Computed values

Q: What does r2SCAN's bands fitted to HSE06's (with spin-orbit coupling) give for Sr₂HgSn (Fm-3m) (temperature: 600, bands: hse06, carriers: holes, doping: 19)?
A: The energy gap Eg of the band structure used, at the HSE06+SOC level is 0.06 eV.

Q: What does r2SCAN's bands fitted to HSE06's (with spin-orbit coupling) give for YAgMgTe₃ (R3m) (temperature: 600, bands: hse06, carriers: electrons, doping: 19)?
A: The energy gap Eg of the band structure used, at the HSE06+SOC level is 1.70 eV.

Task: estimate the r2SCAN's bands fitted to HSE06's (with spin-orbit coupling) result for alpha-GeTe (R3m) (temperature: 300, bands: hse06, carriers: holes, doping: 19).
Answer: energy gap Eg of the band structure used, at the HSE06+SOC level 0.61 eV

Task: estimate the r2SCAN's bands fitted to HSE06's (with spin-orbit coupling) result for MgCdSb₂ (P2₁2₁2₁) (temperature: 300, bands: hse06, carriers: electrons, doping: 19).
Answer: energy gap Eg of the band structure used, at the HSE06+SOC level 0.79 eV

Task: estimate the r2SCAN's bands fitted to HSE06's (with spin-orbit coupling) result for Mg₇Sn₂Sb₂ (R-3m) (temperature: 300, bands: hse06, carriers: electrons, doping: 19).
Answer: energy gap Eg of the band structure used, at the HSE06+SOC level 0.12 eV

Task: estimate the r2SCAN's bands fitted to HSE06's (with spin-orbit coupling) result for tetragonal rutile SnO₂.
Answer: energy gap Eg of the band structure used, at the HSE06+SOC level 2.83 eV

Task: estimate the r2SCAN's bands fitted to HSE06's (with spin-orbit coupling) result for LiMoO₂ (P-1) (temperature: 900, bands: hse06, carriers: holes, doping: 19).
Answer: energy gap Eg of the band structure used, at the HSE06+SOC level 1.81 eV

Task: estimate the r2SCAN's bands fitted to HSE06's (with spin-orbit coupling) result for InS (P63/mmc) (temperature: 900, bands: hse06, carriers: holes, doping: 19).
Answer: energy gap Eg of the band structure used, at the HSE06+SOC level 1.76 eV

Task: estimate the r2SCAN's bands fitted to HSE06's (with spin-orbit coupling) result for half-Heusler ZrRuTe (temperature: 900, bands: hse06, carriers: holes, doping: 19).
Answer: energy gap Eg of the band structure used, at the HSE06+SOC level 1.70 eV

Task: estimate the r2SCAN's bands fitted to HSE06's (with spin-orbit coupling) result for CuAu3Ga3AlTe8 (P-4).
Answer: energy gap Eg of the band structure used, at the HSE06+SOC level 0.63 eV

Task: estimate the r2SCAN's bands fitted to HSE06's (with spin-orbit coupling) result for KBaBiUO₇ (Imma) (temperature: 900, bands: hse06, carriers: electrons, doping: 19).
Answer: energy gap Eg of the band structure used, at the HSE06+SOC level 2.56 eV

Q: What does r2SCAN's bands fitted to HSE06's (with spin-orbit coupling) give for CuCdAuSiTe4 (I-4) (temperature: 600, bands: hse06, carriers: electrons, doping: 19)?
A: The energy gap Eg of the band structure used, at the HSE06+SOC level is 0.88 eV.

Task: estimate the r2SCAN's bands fitted to HSE06's (with spin-orbit coupling) result for Sb2Te3 (P63mc) (temperature: 600, bands: hse06, carriers: holes, doping: 19).
Answer: energy gap Eg of the band structure used, at the HSE06+SOC level 0.10 eV

Task: estimate the r2SCAN's bands fitted to HSE06's (with spin-orbit coupling) result for Mg₃BiN (P6₃/mmc) (temperature: 600, bands: hse06, carriers: holes, doping: 19).
Answer: energy gap Eg of the band structure used, at the HSE06+SOC level 0.79 eV

Task: estimate the r2SCAN's bands fitted to HSE06's (with spin-orbit coupling) result for HgCd₂ZnSb₄ (P2₁) (temperature: 600, bands: hse06, carriers: holes, doping: 19).
Answer: energy gap Eg of the band structure used, at the HSE06+SOC level 0.26 eV

Q: What does r2SCAN's bands fitted to HSE06's (with spin-orbit coupling) give for MoTeSe (P-3m1) (temperature: 900, bands: hse06, carriers: electrons, doping: 19)?
A: The energy gap Eg of the band structure used, at the HSE06+SOC level is 0.93 eV.

Task: estimate the r2SCAN's bands fitted to HSE06's (with spin-orbit coupling) result for NaLiAg6Ni2Pd2O12 (R3) (temperature: 600, bands: hse06, carriers: electrons, doping: 19).
Answer: energy gap Eg of the band structure used, at the HSE06+SOC level 1.58 eV

Q: What does r2SCAN's bands fitted to HSE06's (with spin-orbit coupling) give for Zn₃Te₂Se (Cc)?
A: The energy gap Eg of the band structure used, at the HSE06+SOC level is 1.99 eV.

Task: estimate the r2SCAN's bands fitted to HSE06's (with spin-orbit coupling) result for GeAsP (Pbam) (temperature: 900, bands: hse06, carriers: holes, doping: 19).
Answer: energy gap Eg of the band structure used, at the HSE06+SOC level 1.96 eV

Q: What does r2SCAN's bands fitted to HSE06's (with spin-orbit coupling) give for Ba₄PdAs₂ (Cc)?
A: The energy gap Eg of the band structure used, at the HSE06+SOC level is 1.31 eV.

Task: estimate the r2SCAN's bands fitted to HSE06's (with spin-orbit coupling) result for Cd₂Ge₂As₃P (C2).
Answer: energy gap Eg of the band structure used, at the HSE06+SOC level 0.83 eV

Task: estimate the r2SCAN's bands fitted to HSE06's (with spin-orbit coupling) result for Mg₁₇HgSi₉ (R3) (temperature: 300, bands: hse06, carriers: holes, doping: 19).
Answer: energy gap Eg of the band structure used, at the HSE06+SOC level 0.49 eV

Task: estimate the r2SCAN's bands fitted to HSE06's (with spin-orbit coupling) result for Ag₃CuSi₂Te₆ (P1) (temperature: 300, bands: hse06, carriers: holes, doping: 19).
Answer: energy gap Eg of the band structure used, at the HSE06+SOC level 0.85 eV

Q: What does r2SCAN's bands fitted to HSE06's (with spin-orbit coupling) give for ScInSe₂ (R-3m) (temperature: 600, bands: hse06, carriers: electrons, doping: 19)?
A: The energy gap Eg of the band structure used, at the HSE06+SOC level is 0.44 eV.